Computed values

GGA-PBE run on Ga2ScAlO6 [R3] finished: directionally averaged hole effective mass (harmonic mean) = 1.835 m0
PET-OMAD-S (machine-learned potential) run on Si4Sn3Ge [Pm-3m] finished: Voigt–Reuss–Hill shear modulus = 29.20 GPa, polycrystalline Young's modulus (Hill) = 77.24 GPa, maximum phonon frequency at Γ (simulation cell) = 261.8 1/cm, Poisson's ratio (Hill) = 0.323, isotropic aggregate VP = 4.532 km s⁻¹, vt (polycrystal) = 2.319 km s⁻¹
GGA-PBE run on SnSiGe2 [R3m], neutral interstitial Ge (Ge_i), 28-atom supercell finished: density of states within about 0.4 eV of the Fermi energy = 0.161 states/eV per atom
optB86b-vdW run on CoPtGeSi [Pmn21], (100) surface, 3.5 Å thick finished: density of states within about 0.2 eV of the Fermi energy = 0.633 states/eV per atom